a-SiO2 with 4.1 surface OH sites per nm², band of the Si-O stretch of OH bonded to Si (mixed with the motion of the slab's own bonds; the lower in wavenumber of 2 such; 4 modes per cell) at the reacting site before the step O-H* + Si(nPr)(OMe)3 → O-Si(OMe)3* + C3H8, in-plane cell area of 1.5 nm² / rev-vdW-DF2 (remark: such values missed their lab check in r2SCAN+rVV10; one small patch, and a learned potential made the glass) / ω_harm (intensity-weighted mean) 935 1/cm